{"compound": "Co4AgCu3", "space_group": "I4/mmm, tetragonal", "system": "uniaxially strained by +1.6% along [001]", "method": "DFT-LDA", "net spin moment [μB/atom]": 0.89}